Calculations on a neutral P atom on As's site in clean (110) surface of GaAs strained in-plane by −3.0% (1.27 nm² cell) with HSE06-D3(BJ)//r2SCAN+rVV10 (remark: r2SCAN+rVV10 missed its lab check) yield a segregation energy from the sixth atomic layer to the top atomic layer, negative if favourable of 0.23 eV, a segregation energy, 6th atomic layer → 2nd atomic layer (negative = favourable) of 0.00 eV, a 6th-to-3rd-layer segregation energy, negative when segregation is favoured of 0.04 eV and a ΔE(6→4), negative when favorable of 0.00 eV.

With r2SCAN+rVV10, we obtain for a neutral B atom on Al's site in clean (110) face of AlAs (1.36 nm² cell) (remark: this method missed its lab check) a segregation energy from the sixth atomic layer to the top atomic layer, negative if favourable of -0.34 eV, a segregation energy, 6th atomic layer → 2nd atomic layer (negative = favourable) of -0.05 eV, a 6th-to-3rd-layer segregation energy, negative when segregation is favoured of -0.04 eV and a ΔE(6→4), negative when favorable of -0.03 eV.

Calculations on a neutral P atom on Sb's site in clean (110) face of InSb (1.80 nm² cell) with ωB97M-V//r2SCAN+rVV10 (remark: r2SCAN+rVV10 missed its lab check) yield a segregation energy from the sixth atomic layer to the top atomic layer, negative if favourable of 0.15 eV, a segregation energy, 6th atomic layer → 2nd atomic layer (negative = favourable) of -0.08 eV, a 6th-to-3rd-layer segregation energy, negative when segregation is favoured of 0.06 eV and a ΔE(6→4), negative when favorable of -0.01 eV.

With HSE06-D3(BJ)//r2SCAN+rVV10, we obtain for a neutral Mg atom on In's site in clean (110) face of InAs (1.57 nm² cell) (remark: r2SCAN+rVV10 missed its lab check; its electronic state is in doubt) a segregation energy from the sixth atomic layer to the top atomic layer, negative if favourable of -0.16 eV, a segregation energy, 6th atomic layer → 2nd atomic layer (negative = favourable) of 0.04 eV, a 6th-to-3rd-layer segregation energy, negative when segregation is favoured of 0.00 eV and a ΔE(6→4), negative when favorable of -0.01 eV.

With r2SCAN+rVV10, we obtain for a neutral Sn atom on Al's site in clean (10-10) face of AlN (1.23 nm² cell) (remark: this method missed its lab check; the reference's carrier lies at the surface, so it depends on that one's depth) a segregation energy from the sixth atomic layer to the top atomic layer, negative if favourable of -2.77 eV, a segregation energy, 6th atomic layer → 2nd atomic layer (negative = favourable) of -1.00 eV, a 6th-to-3rd-layer segregation energy, negative when segregation is favoured of -0.44 eV and a ΔE(6→4), negative when favorable of -0.40 eV.

Calculations on a neutral N atom on Sb's site in clean InSb(110) (1.80 nm² cell) with r2SCAN+rVV10 (remark: this method missed its lab check) yield a segregation energy from the sixth atomic layer to the top atomic layer, negative if favourable of -0.19 eV, a segregation energy, 6th atomic layer → 2nd atomic layer (negative = favourable) of -0.36 eV, a 6th-to-3rd-layer segregation energy, negative when segregation is favoured of 0.08 eV and a ΔE(6→4), negative when favorable of -0.06 eV.

Calculations on a neutral O atom on Sb's site in clean (110) face of GaSb (1.58 nm² cell) with HSE06-D3(BJ)//r2SCAN+rVV10 (remark: r2SCAN+rVV10 missed its lab check; includes a rearrangement of the surface; the dopant has lost some of that site's bonds) yield a segregation energy from the sixth atomic layer to the top atomic layer, negative if favourable of -1.42 eV, a segregation energy, 6th atomic layer → 2nd atomic layer (negative = favourable) of -0.73 eV, a 6th-to-3rd-layer segregation energy, negative when segregation is favoured of -0.05 eV and a ΔE(6→4), negative when favorable of -0.12 eV.